Simulation summary

Task: estimate the HSE06+rVV10 on r2SCAN+rVV10 geometries result for one Cr atom on free-standing monolayer 1H-MoTe2 with one Mo vacancy (remark: not checked against measurements; a trap on the path costs more to leave; leaving the opening costs more).
Answer: barrier to pass through the sheet from where it lands 0.11 eV

Task: estimate the HSE06+rVV10 on r2SCAN+rVV10 geometries result for a single Ag adatom on suspended graphene with one C vacancy, biaxially stretched by 6% (remark: not checked against measurements; leaving the opening costs more).
Answer: barrier to pass through the sheet from where it lands 1.15 eV

Task: estimate the HSE06+rVV10 on r2SCAN+rVV10 geometries result for isolated K atom on defective free-standing ML 1T-PtS2 (one V_S, upper S sublayer) (remark: not checked against measurements).
Answer: barrier to pass through the sheet from where it lands (from above) 5.16 eV and barrier to pass through the sheet from where it lands (from below) 5.03 eV

Task: estimate the rev-vdW-DF2 on r2SCAN+rVV10 geometries result for Co adatom on free-standing single-layer hexagonal BN with a four-atom vacancy (one N plus its three nearest neighbours) and 6 O-substituted rim atoms (remark: not checked against measurements; assumes that the spin changes freely).
Answer: barrier to pass through the sheet from where it lands 0.46 eV

Task: estimate the rev-vdW-DF2 result for one Re atom on free-standing pristine monolayer 1H-NbS2 (remark: not checked against measurements).
Answer: barrier to pass through the sheet from where it lands 2.60 eV

Task: estimate the HSE06+rVV10 on r2SCAN+rVV10 geometries result for single Bi atom on Te-deficient freestanding monolayer 1H-MoTe2, one Te atom removed from the top surface (remark: not checked against measurements).
Answer: barrier to pass through the sheet from where it lands (from above) 5.80 eV and barrier to pass through the sheet from where it lands (from below) 2.37 eV

Task: estimate the r2SCAN+rVV10 result for one Zr atom on free-standing monolayer h-BN with a six-atom hole (one ring) (remark: not checked against measurements; the atom falls into the opening, which then holds it; leaving the opening costs more).
Answer: barrier to pass through the sheet from where it lands 0.00 eV

Q: What does RPBE on r2SCAN+rVV10 geometries give for single Hf atom on freestanding graphene with a divacancy reconstructed into three pentagons and three heptagons (remark: not checked against measurements; assumes that the spin changes freely)?
A: The barrier to pass through the sheet from where it lands is 3.46 eV.

Q: What does HSE06+rVV10 on r2SCAN+rVV10 geometries give for single Y atom on S-deficient freestanding monolayer 1H-MoS2, one S atom removed from the top surface (remark: not checked against measurements)?
A: The barrier to pass through the sheet from where it lands (from above) is 6.57 eV and the barrier to pass through the sheet from where it lands (from below) is 4.20 eV.

Q: What does HSE06+rVV10 on r2SCAN+rVV10 geometries give for one Li atom on free-standing monolayer 1H-MoSe2 with O in place of one Se of the upper face (remark: not checked against measurements)?
A: The barrier to pass through the sheet from where it lands (from above) is 3.47 eV and the barrier to pass through the sheet from where it lands (from below) is 2.95 eV.

Q: What does RPBE on r2SCAN+rVV10 geometries give for 1H-WSe2 monolayer, free-standing, with two side-by-side Se vacancies in the upper Se plane and one Au atom (remark: not checked against measurements)?
A: The barrier to pass through the sheet from where it lands (from above) is 4.40 eV and the barrier to pass through the sheet from where it lands (from below) is 2.74 eV.

Q: What does HSE06+rVV10 on r2SCAN+rVV10 geometries give for single Ca adatom on a free-standing pristine 1T-TiS2 monolayer (remark: not checked against measurements)?
A: The barrier to pass through the sheet from where it lands is 4.22 eV.